Fe7Pt in Im-3m, no. 229
functional: DFT (PBEsol)
electrical resistivity at 300 K: 5 μΩ·cm